crystal & symmetry & theory & formation energy [eV/atom] \\
\hline
Be$_4$Hg$_2$S$_3$Se$_3$ & P3m1, trigonal & HSE & -0.7 \\